Formula & Symmetry & Case & Functional & Result \\
\hline
CuFeCoSnGe & Pmma, #51 & - & AM05 & net magnetic moment μ 0.3 Bohr magnetons per atom \\
HfS2 & R-3m, #166 & atomically thin sheet, 2-layer stack & r2SCAN+D3(BJ) & electron affinity χ 5.2 eV \\
La2PtGa & P2_1/m, #11 & (010)-oriented surface, t_film = 6.5 Å & HSE & calculated E_g 0.0 eV \\
CaTi2O4-type MgAl2O4 & - & Se_Al defect, 1 in every 12 substituted & SCAN+rVV10 & total spin magnetic moment of the cell 0.999 Bohr magnetons; largest atomic spin magnetic moment 0.367 Bohr magnetons \\